Calculated properties

Crystal & Space group & System & Method & Remark & Result \\
\hline
HfZrO4 (HZO) & Cmmm, No. 65 & Ti_Hf & r2SCAN with HSE06 band edges & less sure for a partly filled d or f shell; the carriers may be the host's own; a charge may not be stable; the host's gap may be too narrow; this method missed its lab check & (-1/-2) CTL above the VBM 4.89 eV; (-1/-2) CTL below the CBM 0.41 eV \\
an extra Sr atom in fluorosilicate glass (SiOF) with 7% F & - & mean over cells' lowest sites & DD-PBE0 on r2SCAN geometries & not checked against measurements; the glass is a bond-switching model & (+2/0) CTL above the VBM 7.17 eV \\
beta-silicon nitride & - & Al_Si-V_N pair, lowest-energy configuration for each charge state & HSE06 & not checked against measurements & (+2/0) CTL above the VBM 0.94 eV; linear pressure coefficient of ε(+2/0) − E_VBM -31 meV/GPa; pressure coefficient of the depth of the (+2/0) charge transition level below the conduction band edge 45 meV/GPa \\
CaF2 & Fm-3m & interstitial C & G₀W₀@r2SCAN + r2SCAN relaxation energies & a lower state may be missing; the guest may have taken a host atom's site; an unsure finite-size correction; the host's gap may be too narrow; not converged with the cell's size; not checked against measurements & (+4/+2) CTL above the VBM 3.89 eV \\
β-Ga2O3 & C2/m & Re on Ga's site, in its lowest form at each charge & DD-r2SCAN & not checked against measurements & (+3/+2) CTL above the VBM 1.51 eV; linear pressure coefficient of ε(+3/+2) − E_VBM -8 meV/GPa; pressure coefficient of the depth of the (+3/+2) charge transition level below the conduction band edge 53 meV/GPa \\
diamond cubic silicon & - & C_Si-V_Si pair, lowest-energy configuration for each charge state & HSE06 & the spin is unsure & (+1/0) CTL above the VBM 0.21 eV; linear pressure coefficient of ε(+1/0) − E_VBM -36 meV/GPa; pressure coefficient of the depth of the (+1/0) charge transition level below the conduction band edge 19 meV/GPa \\
inverse spinel zinc orthostannate & P4_122, No. 91 & Sr_Sn & DD-RSH-CAM & the host's gap may be too wide & (0/-1) CTL above the VBM 2.22 eV; (0/-1) CTL below the CBM 2.56 eV; (-1/-2) CTL above the VBM 2.72 eV; (-1/-2) CTL below the CBM 2.06 eV \\
monoclinic hafnium oxide & - & In_Hf-V_O pair, O sublattice position coordinated by 3 Hf atoms, mean separation 2.08 Å, total spin magnetization 1 μB (charge state +2), 0 μB (charge state +1) & HSE06 & the host itself traps this carrier about as well & (+2/+1) CTL above the VBM 0.23 eV; (+2/+1) CTL below the CBM 5.49 eV \\